DFT results

According to DFT-HSE06, hexagonal Zr6SiSb2 in P-62m has a density of states N(E) averaged over approximately EF ± 0.2 eV of 0.276 states/eV per atom.
According to DFT-HSE06, a neutral Pt interstitial (Pt(i)) in rhombohedral Ba6IrPtAu2 in R3 (30-atom host supercell) has a density of states N(E) averaged over approximately EF ± 0.4 eV of 0.511 states/eV per atom.
At the DFT-HSE06 level, As substituting for Se in BaAl2S2Se2 in Cccm (6.25% As) shows a calculated max. energy gap near EF of 2.482 eV, a calculated energy gap between occupied and unoccupied states of 1.404 eV, a total spin magnetic moment of the cell of 1 μ_B and a maximum local spin moment of 0.420 μ_B.
At the MS0 level, GeSi3 in P3m1 shows a calculated max. energy gap near EF of 0.966 eV and a calculated energy gap between occupied and unoccupied states of 0.966 eV.
According to DFT-HSE06, a rhombohedral La2CoNiO6(11-20) slab in R-3 (10.9 Å thin film) has a calculated energy gap of 0.91 eV.
According to PET-MAD-S 1.6 (machine-learned potential), orthorhombic TaPt in Cmcm has a ΔEf of -0.68 eV per atom.
At the DFT-HSE06 level, monoclinic MgFeF4 in C2/c (remark: doubtful) shows a calculated max. energy gap near EF of 3.999 eV.
According to CHGNet 0.3.0 (machine-learned potential), a monoclinic VSi2O6(001) slab in C2/c (5.0 Å thin film) has a surface energy per unit area of 1.02 J m⁻².